Computed values

FeNb5 in Cmmm, (100) slab, 4.5 Å slab
functional: GGA-PBEsol
surface energy σ: 2.33 J m⁻²

Hg3STe2 in Cmc21, (100) slab, 20.0 Å slab
functional: GGA-PBEsol
ionization potential (IP): 4.96 eV

δ-Al3Pd2
functional: r2SCAN+rVV10+SOC
average DOS within approximately ±0.4 eV of the Fermi level: 0.219 states/eV per atom

Nb2AgCuCs4S8 in F222
functional: GGA-PBEsol
me*: 3.84 m0